| Crystal | Symmetry | System | Functional | Remark | Result | lab value |
|---|---|---|---|---|---|---|
| ordered Sr0.2Ca0.8O | C2/m | - | vdW-DF3-opt2 | doubtful | effective mass of electrons 0.55 m₀ | - |
| TaPt | P4/mmm | - | EAM (force field) | doubtful: it relaxed to a cell whose proportions differ from the given one's by over 8% | mean atomic volume 16.6 Å³ per atom | - |
| AgAlBr6Rb2 | Fm-3m | - | r2SCAN | - | ρ_calc 4.270 g/cm3; ⟨dNN⟩ 2.802 angstrom; a 10.69 angstrom; average distance from the Br site to the atoms in its nearest-neighbour shell 2.518 angstrom | - |
| L12 TaRh3 | Pm-3m | - | r2SCAN | - | a 3.864 angstrom; ρ_calc 14.10 g/cm3; ⟨dNN⟩ 2.732 angstrom; shortest bond length from Rh to its first coordination sphere 2.732 angstrom; maximum distance from Rh to its first-shell neighbors 2.732 angstrom | a = 3.86 Å (L1_2) |
| BiLaSSr | R3m | - | r2SCAN+SOC | - | mean atomic volume 32.5 Å³ per atom | - |
| Bi2CaO6Ti | R3 | at 6 gigapascals | PBEsol | - | softest optical mode frequency at q = 0 (negative if unstable) 97.00 1/cm; mean high-frequency relative permittivity 6.601; polarization-averaged long-wavelength refractive index 2.569; optical birefringence (extraordinary minus ordinary) -0.148 | - |
| MgYZn | P-62m | - | revTPSS | - | formation energy -0.09 eV/atom | - |
| F6InRbSn | P1 | - | PET-MAD-S 1.6 (machine-learned potential) | doubtful | bulk modulus B 20 GPa | - |